Simulation summary

According to PBEsol, FeCo2Ru5 [Cmmm] (remark: not the ground state) has a volume of 12 Å³/atom.
According to r2SCAN, SnZnZr4C2 [#187] has a volume of 18 Å³/atom.
According to r2SCAN, SnAgAs [#5] has a volume of 25 Å³/atom.
At the PET-OMat-S (machine-learned potential) level, chalcopyrite CdSnAs2 [I-42d] (+1.5% biaxial strain in the (001) plane) shows a volume of 30 Å³/atom.
According to WC, Cu7Ag [#225] has a volume of 12 Å³/atom.
According to r2SCAN, LiNbO3-type SnZnO3 [#161] (biaxially strained by +0.75% in the (11-20) plane) has a volume of 11 Å³/atom.
At the optPBE-vdW level, NCl [P-1] shows a volume of 25 Å³/atom.
At the PET-OMat-S (machine-learned potential) level, Ca2Sb3AsP2 [P1] shows a volume of 27 Å³/atom.